formula & symmetry & functional & remark & energy relative to hcp [meV atom⁻¹] \\
\hline
fcc titanium & - & TPSS & doubtful: it includes the strain energy of another functional's geometry & 57.88 \\
Ru & Im-3m & GFN1-xTB (tight binding) & - & 564.1 \\